Computed values

OSeZr (space group P2₁3, #198), (001) surface, 8.7 Å film by DFT-PBE -> computed band gap 1.46 eV